| compound | space group | theory | formation energy [eV atom⁻¹] |
|---|---|---|---|
| intermetallic Mn11Pd21 | P4/mmm, tetragonal | DFT (r2SCAN) | -0.4 |
| hafnium zinc oxide (Hf3ZnO) | Cmcm, orthorhombic | r2SCAN+rVV10 | -1.3 |
| thallium lead selenide (TlPb3Se4) | Cmmm, orthorhombic | r2SCAN+rVV10 | -0.6 |
| niobium molybdenum telluride (NbMoTe4) | P-6m2, hexagonal | optB86b-vdW | -0.3 |
| Ag3Cu3P2S8 | P1 | r2SCANh | -0.4 |
| intermetallic Pt5Ag7 | P-3m1, trigonal | r2SCAN+D4 | -0.1 |
| strontium manganese titanium oxide (Sr2MnTiO5) | Ima2, orthorhombic | r2SCAN+U | -3.0 |
| ordered AgGaSe0.5S1.5 | C2, monoclinic | DFT (r2SCAN) | -0.6 |